## V_As near the interface of coherently strained Al0.25Ga0.75As on GaAs(001), 6.4 Å into the GaAs from interface 1, at a site bonded to 4 Ga
HISS results
remark: one site in one model; shallow levels aren't counted; the defect moves or rebonds away from this site
most stable defect charge state with the Fermi energy at the valence-band maximum of GaAs: 3 e
q(EF = E_CBM), GaAs: -3 e